K2Ag2GeS4 in Fddd by DFT-PBEsol => ΔH$_{f}$ -0.69 eV atom⁻¹
VW$_{3}$N$_{4}$ in No. 44 by SevenNet-l3i5 (machine-learned potential) => ΔH$_{f}$ -0.40 eV atom⁻¹
Cr2Pt6B in Fm-3m by DFT (r2SCAN) => ΔH$_{f}$ -0.34 eV atom⁻¹
AgAlSTe in No. 9 by hybrid DFT (HSE06) => ΔH$_{f}$ -0.67 eV atom⁻¹
AgCuCdSiTe4 in I-4 by OFR2 (remark: doubtful: it includes the strain energy of another functional's geometry) => ΔH$_{f}$ -0.18 eV atom⁻¹
In2 La1 Y1 Zn2 in No. 164 by PET-MAD-S 1.6 (machine-learned potential) => ΔH$_{f}$ -0.60 eV atom⁻¹
SrMgIrO$_{6}$ in No. 149 by hybrid DFT (HSE06) (remark: doubtful: it includes the strain energy of another functional's geometry) => ΔH$_{f}$ -1.31 eV atom⁻¹
Al6GaInN8 in P3m1 by DFT (r2SCAN) => ΔH$_{f}$ -1.31 eV atom⁻¹
LaYBi$_{2}$ in No. 166 by TM (remark: doubtful: it includes the strain energy of another functional's geometry) => ΔH$_{f}$ -1.01 eV atom⁻¹
Mg$_{2}$TaN$_{3}$ in No. 12 by DFT (r2SCAN) => ΔH$_{f}$ -1.32 eV atom⁻¹
In6GaN7 in I-4m2 by PET-MAD-S 1.6 (machine-learned potential) => ΔH$_{f}$ -0.17 eV atom⁻¹
CuInTeS in No. 9 by DFT-PBEsol => ΔH$_{f}$ -0.34 eV atom⁻¹
Ru$_{3}$RhAl$_{4}$ in No. 139 by PET-OMAD-S (machine-learned potential) => ΔH$_{f}$ -0.77 eV atom⁻¹
Ta$_{4}$Mo$_{3}$ in No. 12 by WC (remark: doubtful: it includes the strain energy of another functional's geometry) => ΔH$_{f}$ -0.17 eV atom⁻¹
PtNiAgAl3 in P3m1 by PET-OMat-S (machine-learned potential) => ΔH$_{f}$ -0.43 eV atom⁻¹
PbBi$_{2}$Te$_{3}$Se in No. 6 by mBEEF (remark: doubtful: it includes the strain energy of another functional's geometry) => ΔH$_{f}$ -0.28 eV atom⁻¹
Hf$_{3}$TiZn in No. 63 by DFT-PBEsol (remark: doubtful: it relaxed to a cell whose proportions differ from the given one's by over 8%) => ΔH$_{f}$ -0.05 eV atom⁻¹
MgPdO$_{3}$ in No. 148 by RPA@r²SCAN => ΔH$_{f}$ -1.48 eV atom⁻¹
La$_{4}$Co$_{2}$Zn$_{2}$Cd in No. 10 by DFT-PBEsol => ΔH$_{f}$ -0.22 eV atom⁻¹
TaFeCo$_{2}$As$_{2}$ in No. 26 by DFT-PBEsol => ΔH$_{f}$ -0.33 eV atom⁻¹
Ta$_{4}$Rh$_{5}$In in No. 123 by MACE-MPA-0 (machine-learned potential) => ΔH$_{f}$ -0.47 eV atom⁻¹
Pt$_{5}$In$_{2}$Ga in No. 55 by DFT (LDA) (remark: doubtful: it includes the strain energy of another functional's geometry) => ΔH$_{f}$ -0.48 eV atom⁻¹
Cd$_{2}$Hg$_{2}$STe$_{3}$ in No. 8 by WC (remark: doubtful: it includes the strain energy of another functional's geometry) => ΔH$_{f}$ -0.27 eV atom⁻¹
In$_{3}$PAs$_{2}$ in No. 6 by DFT-PBEsol => ΔH$_{f}$ -0.19 eV atom⁻¹